First-principles data

gadolinium gallium garnet (Gd3Ga5O12)
functional: BEEF-vdW
ρ_calc: 6.77 g/cm3
decomposition energy (negative if stable): -43 meV per atom
lab value: density 7.04 g/cm³ (garnet, single crystal)

Mo6CsTe7 (space group R-3, no. 148)
functional: r2SCAN+rVV10
ρ_calc: 6.80 g/cm3
decomposition energy (negative if stable): 1 meV per atom
E_coh: 4.33 eV atom⁻¹
electronic density of states at the Fermi level N(EF): 0.31 per eV per atom